Simulation summary

Crystal & Case & Theory & Remark & Result \\
\hline
Si(100)-(2×1) slab fully H-capped at the dimers, one H per dimer atom & etch step H2O2(g) → H2O (near the surface, with no covalent bond to it) + O (on the site's own Si and its neighbour Si), with the surface's Si-Si (the named bond) parted (the first reaction of H2O2 near the Si-Si dimer bond of (*Ge)(*Si)(*SiH)SiH; Ge in place of one of the site's Si neighbours), 1.18 nm² supercell & HSE06-D3(BJ)//r2SCAN+rVV10 with a CCSD(T) cluster correction & r2SCAN+rVV10 missed its lab check on barriers; another bond may react more easily & E(TS) − E(adsorbed state) 1.11 eV; E$_{TS}$ relative to the separated reactants 0.90 eV; reverse activation barrier, E$_a$,rev 6.43 eV; maximum energy climb along the reaction path, from any state to a later one 1.11 eV \\
amorphous SiO$_2$ surface with a coverage of 4.1 OH/nm² & etch step (*O)2Si(OH)2 + H2O(g) → (*O)Si(OH)3 + *OH (H2O breaking the Si-O back bond; once the site has reacted with 1 H2O), initial d(Si-O) = 1.62, 1.63, 1.63, 1.64 Å at the reacting Si, 1.63 Å bond broken, cell area 1.45 nm² & HSE06-D3(BJ)//r2SCAN+rVV10 with a ωB97M-V cluster correction & r2SCAN+rVV10 missed its lab check on barriers; a higher saddle may lie on the way; one patch of a glass that a learned potential made; one site of one small amorphous model; the surface is metastable, as it has a lower form & E$_{act}$ (adsorbed reactants → TS) 1.84 eV; E$_{TS}$ (relative to separated reactants) 1.12 eV; reverse activation barrier 1.53 eV \\
dimerized Si$_{0.5}$Ge$_{0.5}$(100)-2×1 with one H adsorbed at each end of every dimer & reaction Si-H* + BCl3 → Si-BCl2* + HCl (ligand exchange on a hydrogen-ended surface), 1.22 nm² supercell & r2SCAN+rVV10 & not checked against measurements; one random arrangement of the alloy & barrier height referenced to the adsorbed state 1.44 eV; TS energy vs. separated reactants 1.16 eV; reverse barrier from the adsorbed products 0.78 eV; energetic span δE, max(E$_j$ − E$_i$) with state j after state i, desorption included 1.44 eV \\
otherwise clean Ge(001)-(2×1) surface & reaction BH* → B* + H* (decomposition of an adsorbed fragment; the group's H moves to a surface Ge atom that is bonded to its site) bridging neighbouring atoms of two dimers in one row (Ge and Ge), 2.56 nm² supercell & r2SCAN+rVV10 & this method missed its lab check on barriers; a higher saddle may lie on the way; other bonds change too; the surface rearranged as it relaxed & reaction barrier 1.97 eV; barrier for the reverse reaction 1.16 eV \\
β-Si$_3$N$_4$(0001) substrate with reactive-site densities of 6.0 NH$_2$/nm² and 6.0 NH/nm² & reaction N-SiH2I* + NH3 → N-SiH2(NH2)* + HI (co-reactant's ligand exchange; following N-H* + SiH2I2 → N-SiH2I* + HI; the grafted Si is bonded to one NH of the surface), 1.50 nm² supercell & r2SCAN+rVV10 & this method missed its lab check on barriers & barrier height referenced to the adsorbed state 0.39 eV; TS energy vs. separated reactants 0.06 eV; reverse barrier from the adsorbed products 0.64 eV; energetic span δE, max(E$_j$ − E$_i$) with state j after state i, desorption included 1.08 eV \\